Computed values

* CoNi$_{2}$Pd (P4/mmm): DFT-r2SCAN magnetic moment 0.9 μB/atom
* Sn$_{2}$PbBi$_{2}$ (I4/mmm), lattice parameters set to Sn$_{2}$HgBi$_{2}$ values: DFT-r2SCAN mean nearest-neighbor separation 3.315 Å, mean distance d$_{avg}$ of the 8 nearest atoms from the Pb site 3.941 Å
* Cu2CdSnSe4 (Pmm2): AM05 (remark: doubtful: it includes the strain energy of another functional's geometry) enthalpy of formation -0.3 eV/atom
* Ag$_{5}$Au$_{3}$ (P4/mmm), lattice parameters set to Ag$_{5}$Cu$_{3}$ values: SOGGA11 computed energy band gap 0.0 eV
* Rh$_{8}$Fe (I4/mmm): r²SCAN-L magnetic moment 0.2 μB/atom
* CuAu$_{5}$In$_{2}$ (Pmm2), +2% (010) biaxial strain: DFT-r2SCAN energy difference ΔE with respect to the unstrained lattice 3.620 meV atom⁻¹, direction-averaged in-plane stress σ$_{ip}$ (positive for tension) 1.284 GPa
* DyCuOSe (P4/nmm): DFT-r2SCAN magnetic moment 1.2 μB/atom
* Ga$_{6}$PAs$_{5}$ (Cm), -3% (010) biaxial strain: DFT-r2SCAN average volume per atom 21 Å³ per atom